compound; symmetry; case; theory; remark; result
Y2Rh3Cu; R-3m, No. 166; neutral Y vacancy, 24 atoms per supercell, pure elements as reference; DFT (r2SCAN); -; defect formation energy 1.93 eV
CsAu2As; Cmcm, No. 63; -; DFT (LDA); doubtful: it includes the strain energy of another functional's geometry; energy of formation -0.23 eV/atom
BaNiO2(100) slab; Cmcm, No. 63; 11.3-Å-thick slab; GAM; -; ionization energy 2.81 eV
CZTS; I-4, No. 82; substitutional Ta impurity at the Zn site, 1-in-5 replacement; DFT (r2SCAN); -; substitution energy 1.72 eV
lanthanum orthoantimonate(001) slab; I41/a, No. 88; 5.8-Å-thick slab; DFT (PBEsol); -; ionization energy 6.97 eV
Zn2ZrF8; C2/m; (001) surface, 12.8 Å film; DFT (r2SCAN); -; surface energy 0.18 J/m2
Ga3BN2P2; P3m1, No. 156; -; DFT (LDA); -; density of states within about 0.4 eV of the Fermi level 0.059 states/eV per atom
Sr2CuGe2; C2/m, No. 12; -; PET-OMat-S (machine-learned potential); -; energy of formation -0.49 eV/atom
Nb3Rh; Fm-3m, No. 225; -; DFT (PBEsol); -; energy of formation -0.22 eV/atom
BaNi2Ga2; I4/mmm; (100) surface, 6.2 Å film; DFT (PBEsol); -; density of states within about 0.2 eV of the Fermi level 0.740 states/eV per atom
CaY2HfAs4; P2/m, No. 10; neutral Y vacancy (site 1 of 2), 32 atoms per supercell; DFT (r2SCAN); -; "mean outward shift of the defect site's first shell of neighbours 0.073 Å; largest shift of a host atom 0.106 Å"
Mn4RhCo3; I4/mmm, No. 139; -; DFT (r2SCAN); -; "lattice constant a 4.084 Å; lattice constant c 11.62 Å"